Calculated properties

Crystal & Symmetry & Method & Result \\
\hline
HfTaNb2C4 & P2/m & r2SCAN & unscreened plasma energy of free electrons 5.97 eV; least unscreened plasma energy over polarisations 5.69 eV; lowest plasmon 22.68 eV; plasmonic quality −ε1/ε2 at 633 nm 0.30; sunlight absorbed by an opaque piece 41 %; daylight through a 10 nm film 48 % \\
Ir2VSi & P4/mmm & r2SCAN & unscreened plasma energy of free electrons 4.66 eV; sunlight absorbed by an opaque piece 49 %; daylight through a 10 nm film 17 %; mean interband ε2 from 800 to 2500 nm 15 \\
TbTiSi & P4/nmm & r2SCAN & unscreened plasma energy of free electrons 2.42 eV; least unscreened plasma energy over polarisations 0.41 eV; lowest plasmon 15.42 eV; sunlight absorbed by an opaque piece 52 %; daylight through a 10 nm film 24 %; width of hyperbolic range 0.00 eV \\
Sr4NiFe3O12 & Im-3m & r²SCAN+U & unscreened plasma energy of free electrons 3.28 eV; lowest plasmon 4.32 eV; width of clear window above plasmon 0.00 eV; sunlight absorbed by an opaque piece 62 %; daylight through a 10 nm film 59 %; mean interband ε2 from 800 to 2500 nm 7.2 \\
Y2RhGeSi & C2/m & r2SCAN & unscreened plasma energy of free electrons 2.82 eV; least unscreened plasma energy over polarisations 2.38 eV; lowest plasmon 15.65 eV; sunlight absorbed by an opaque piece 51 %; daylight through a 10 nm film 32 %; width of hyperbolic range 0.00 eV \\
Y3Au4Zn2 & Amm2 & r2SCAN & unscreened plasma energy of free electrons 4.30 eV; least unscreened plasma energy over polarisations 3.79 eV; lowest plasmon 11.99 eV; sunlight absorbed by an opaque piece 38 %; daylight through a 10 nm film 24 %; width of hyperbolic range 0.00 eV \\
BaCaPd & P21/m & r2SCAN & unscreened plasma energy of free electrons 2.09 eV; least unscreened plasma energy over polarisations 1.61 eV; lowest plasmon 8.41 eV; plasmonic quality −ε1/ε2 at 633 nm 0.36; sunlight absorbed by an opaque piece 44 %; daylight through a 10 nm film 45 % \\
Sr2NiPt3Si4 & P-4m2 & r2SCAN & unscreened plasma energy of free electrons 4.67 eV; least unscreened plasma energy over polarisations 2.83 eV; lowest plasmon 16.23 eV; plasmonic quality −ε1/ε2 at 633 nm 0.63; sunlight absorbed by an opaque piece 36 %; daylight through a 10 nm film 38 % \\